crystal & symmetry & system & method & remark & result & experiment \\
\hline
rhombohedral S₂Sb₂Se & R3̄m, no. 166 & - & rVV10 & - & bulk modulus B_0 39 GPa & - \\
trigonal AuNiSbSn & P3m1, no. 156 & - & MACE-MPA-0 (machine-learned potential) & - & lowest zone-center optical phonon frequency (negative if imaginary) 71.41 cm⁻¹ & - \\
cubic GePtZr & F4̄3m, no. 216 & - & DD-r2SCANH & - & theoretical energy band gap 1.58 eV & - \\
monoclinic LaSb₂Se₂Y₃ & Pm, no. 6 & - & DFT (r2SCAN) & - & density of states within about 0.4 eV of the Fermi energy 0.395 states/eV per atom; highest Γ-point phonon frequency of the simulation cell 184.2 cm⁻¹; ΔE_mix vs. R3̄m La₂SbSe and R3̄m Y₂SbSe 9.897 meV atom⁻¹ & - \\
tetragonal Al₃GaN₂P₂ & I4/mmm, no. 139 & - & DFT (r2SCAN) & - & density 3.942 g/cm^3; mean nearest-neighbour distance 2.295 Å; unit cell dimension a 4.639 Å; c-axis length 9.420 Å; mean separation ⟨d⟩ between gallium and its 6 closest neighbors 2.365 Å; mean separation ⟨d⟩ between aluminum and its 6 closest neighbors 2.321 Å & - \\
monoclinic Mg₂SeTe₃Zn₂ & Cm, no. 8 & - & DFT (PBEsol) & doubtful & relative permittivity ε_r (electronic contribution, averaged over directions) 6.949; isotropically averaged refractive index n(λ → ∞) 2.636 & - \\
monoclinic O₅Sc₂Sr₂ & C2/m, no. 12 & under an applied pressure of 10 GPa & evGW0@r2SCAN & - & theoretical lowest direct bandgap 5.620 eV & - \\
orthorhombic Be₃HgS₂Se₂ & Pmm2, no. 25 & ε_biax = -0.8% in the (001) plane & DFT (r2SCAN) & - & unit cell dimension a 3.617 Å; unit-cell parameter b 3.651 Å; c-axis length 10.98 Å; density 5.148 g/cm^3; mean nearest-neighbour distance 2.214 Å; minimum first-shell coordination distance d_min of Se 2.216 Å & - \\
cubic AuCuTaZn & F4̄3m, no. 216 & in the unit cell of HfAuCuZn & rMS-RPBEl & - & density of states within about 0.2 eV of the Fermi energy 0.447 states/eV per atom; average Fermi velocity 4.657 10⁵ m/s & - \\
tetragonal AuGaS₄Sn & I4̄, no. 82 & in the unit cell of AgGaSnS₄ & DFT (r2SCAN) & without LO-TO splitting & ω_max(Γ) 348 cm⁻¹ & - \\
VRuAs & F-43m & - & DFT (PBEsol) & - & atomic volume 15.6 Å3/atom & - \\
orthorhombic Al₄Cu₃Rh & Cmmm, no. 65 & - & PET-OMat-S (machine-learned potential) & - & atomic volume 13.3 Å3/atom & - \\
SnGe2N4 & Imma & +1.5% biaxial strain in the (010) plane & DFT (r2SCAN) & - & unit cell dimension a 6.092 Å; unit-cell parameter b 6.005 Å; c-axis length 8.618 Å; density 6.742 g/cm^3; mean nearest-neighbour distance 1.976 Å; minimum first-shell coordination distance d_min of N 1.908 Å & - \\
hexagonal BN (boron nitride) & P6₃/mmc, no. 194 & starting model isostructural with NiAs & QSGW & - & theoretical energy band gap 2.71 eV & BN (hexagonal, P63/mmc): band gap 6.0 eV \\
hexagonal AlAu₂Zn & P6₃/mmc, no. 194 & - & SOGGA & - & ΔH_f -0.24 eV/atom & - \\
rhombohedral CO₃Sb & R3̄m, no. 166 & - & HSE06+D3 & - & highest Γ-point phonon frequency of the simulation cell 1560 cm⁻¹ & - \\